Q: What does PBE+D3(BJ) give for CdSbSnI (space group Pmmn) (pressurized to 0.5 GPa)?
A: The distance from Sn to its farthest first-shell neighbor is 3.449 angstrom and the volumetric strain is -1.550 %.

Task: estimate the GGA-PBE result for SnSiO4 (space group Pmmm) (pressurized to 5 GPa).
Answer: distance from Sn to its farthest first-shell neighbor 2.074 angstrom and volumetric strain -2.306 %

Task: estimate the LDA result for SnSiGe2 (space group Cm) (-1% uniaxial strain along [100]).
Answer: distance from Sn to its farthest first-shell neighbor 2.612 angstrom and ⟨ε⊥⟩ 0.218 %

Task: estimate the GGA-PBEsol result for SnGe5Si10 (space group P1) (uniaxially strained by -3.6% along [010]).
Answer: distance from Sn to its farthest first-shell neighbor 2.548 angstrom and ⟨ε⊥⟩ 0.772 %

Task: estimate the GGA-PBEsol result for WSnS2Te2 (space group Imm2) (-1% (100) biaxial strain).
Answer: distance from Sn to its farthest first-shell neighbor 3.067 angstrom and (100) out-of-plane strain 0.376 %

Task: estimate the GGA-PBEsol result for GeSn2N4 (space group Pm) (pressurized to 6 GPa).
Answer: distance from Sn to its farthest first-shell neighbor 2.125 angstrom and volumetric strain -5.554 %

Q: What does GGA-PBE give for Sn3GeSi2N8 (space group Pm) (-2.25% biaxial strain in the (001) plane)?
A: The distance from Sn to its farthest first-shell neighbor is 2.100 angstrom and the (001) out-of-plane strain is 1.694 %.

Task: estimate the GGA-PBE result for Ba4AlSn3 (space group Pmm2) (+3.6% biaxial strain in the (001) plane).
Answer: distance from Sn to its farthest first-shell neighbor 3.037 angstrom and (001) out-of-plane strain -2.387 %

Task: estimate the rev-vdW-DF2 result for SnGe3Se4 (space group Pm) (-1% uniaxial strain along [100]).
Answer: distance from Sn to its farthest first-shell neighbor 2.807 angstrom and ⟨ε⊥⟩ 0.309 %

Task: estimate the LDA result for Ag3Cu3Sn2 (space group Pm) (+0.75% uniaxial strain along [010]).
Answer: distance from Sn to its farthest first-shell neighbor 2.994 angstrom and ⟨ε⊥⟩ -0.267 %

Q: What does GGA-PBE give for η-AuSn4 (space group Ccce)?
A: The distance from Sn to its farthest first-shell neighbor is 3.103 angstrom.

Q: What does GGA-PBE give for SnSi7 (space group Pm) (-1% (001) biaxial strain)?
A: The distance from Sn to its farthest first-shell neighbor is 2.585 angstrom and the (001) out-of-plane strain is 0.742 %.

Task: estimate the GGA-PBEsol result for Au6SnGe (space group Pmm2) (-2.4% (001) biaxial strain).
Answer: distance from Sn to its farthest first-shell neighbor 3.007 angstrom and (001) out-of-plane strain 3.754 %

Task: estimate the r²SCAN result for Sn2ZrTiO6 (space group Amm2) (+1.5% (001) biaxial strain).
Answer: distance from Sn to its farthest first-shell neighbor 2.593 angstrom and (001) out-of-plane strain -1.472 %

Task: estimate the rev-vdW-DF2 result for SnGe7S2Se6 (space group Pm) (+1.6% biaxial strain in the (001) plane).
Answer: distance from Sn to its farthest first-shell neighbor 2.762 angstrom and (001) out-of-plane strain -0.628 %

Task: estimate the GGA-PBE result for MgSn5O6 (space group Cm) (uniaxially strained by +2.4% along [010]).
Answer: distance from Sn to its farthest first-shell neighbor 2.298 angstrom and ⟨ε⊥⟩ -0.295 %

Task: estimate the GGA-PBE result for Sr3Ru2SnO9 (space group Cmmm) (-1.5% (001) biaxial strain).
Answer: distance from Sn to its farthest first-shell neighbor 2.026 angstrom and (001) out-of-plane strain 0.825 %

Task: estimate the GGA-PBE result for Ge5SnN8 (space group Pm) (+1% (100) biaxial strain).
Answer: distance from Sn to its farthest first-shell neighbor 2.047 angstrom and (100) out-of-plane strain -0.834 %

Q: What does GGA-PBEsol give for PdAuSn8 (space group C222) (+0.8% biaxial strain in the (010) plane)?
A: The distance from Sn to its farthest first-shell neighbor is 3.041 angstrom and the (010) out-of-plane strain is -0.781 %.

Task: estimate the GGA-PBE result for SnSi2Ge3 (space group Imm2) (+2.4% (001) biaxial strain).
Answer: distance from Sn to its farthest first-shell neighbor 2.702 angstrom and (001) out-of-plane strain -1.799 %

Q: What does PBE+D3(BJ) give for HfSnSe4 (space group C2/m) (+1.2% (100) biaxial strain)?
A: The distance from Sn to its farthest first-shell neighbor is 2.807 angstrom and the (100) out-of-plane strain is -0.865 %.

Task: estimate the GGA-PBEsol result for GeSiCSn (space group Pmm2) (pressurized to 10 GPa).
Answer: distance from Sn to its farthest first-shell neighbor 2.188 angstrom and volumetric strain -8.889 %

Task: estimate the GGA-PBE result for SnSi2C3 (space group Cm) (-0.75% (001) biaxial strain).
Answer: distance from Sn to its farthest first-shell neighbor 2.166 angstrom and (001) out-of-plane strain 0.227 %

Q: What does r²SCAN give for Ag5CuSn2 (space group Pmm2) (-0.5% uniaxial strain along [010])?
A: The distance from Sn to its farthest first-shell neighbor is 3.053 angstrom and the ⟨ε⊥⟩ is 0.179 %.

Q: What does rev-vdW-DF2 give for beta-SnF2 (space group P212121) (uniaxially strained by -1% along [100])?
A: The distance from Sn to its farthest first-shell neighbor is 2.377 angstrom and the ⟨ε⊥⟩ is 0.270 %.

Q: What does rev-vdW-DF2 give for SnGe3Se2Te2 (space group Pm) (-1% (001) biaxial strain)?
A: The distance from Sn to its farthest first-shell neighbor is 2.827 angstrom and the (001) out-of-plane strain is 0.601 %.

Task: estimate the rVV10 result for Sn2AsBr (space group Amm2) (pressurized to 2 GPa).
Answer: distance from Sn to its farthest first-shell neighbor 3.108 angstrom and volumetric strain -5.770 %

Q: What does PBE+D3(BJ) give for Sn5S3Se7 (space group Cm) (+0.8% (010) biaxial strain)?
A: The distance from Sn to its farthest first-shell neighbor is 2.739 angstrom and the (010) out-of-plane strain is -0.316 %.

Task: estimate the r²SCAN result for Sn4SiGe5 (space group Imm2).
Answer: distance from Sn to its farthest first-shell neighbor 2.776 angstrom

Q: What does PBE+D3(BJ) give for ZnSnF6 (space group Pm) (+2% (100) biaxial strain)?
A: The distance from Sn to its farthest first-shell neighbor is 2.105 angstrom and the (100) out-of-plane strain is -1.086 %.

Task: estimate the GGA-PBE result for SnGe (space group Pmm2) (uniaxially strained by -3% along [010]).
Answer: distance from Sn to its farthest first-shell neighbor 2.815 angstrom and ⟨ε⊥⟩ 0.724 %

Q: What does GGA-PBEsol give for BaSnO3 (space group Imma) (uniaxially strained by +0.8% along [001])?
A: The distance from Sn to its farthest first-shell neighbor is 2.074 angstrom.